Calculated properties

## OH-terminated amorphous SiO₂ (4.1 OH nm⁻²), reaction O-H* + HfCp2Cl2 → O-Hf(C5H5)Cl2* + CpH (HfCp2Cl2 = dichlorobis(cyclopentadienyl)hafnium) at a full inhibitor layer of bis(dimethylamino)dimethylsilane (bound by SiMe2(NMe2)2 + H* → SiC4H12N* + C2H7N; 2.1 per nm²), less one molecule per cell,, 1.45 nm² cell, gas at 10 Pa
transition-state theory on optB88-vdW//r²SCAN+rVV10 results
remark: not checked against measurements; one patch of a glass that a learned potential made; the reference layer relaxed to a lower form; the slab has a lower form; with estimated vibrations
decadic logarithm of the rate coefficient in s⁻¹ for reaction out of the adsorbed state at 250 °C: -0.5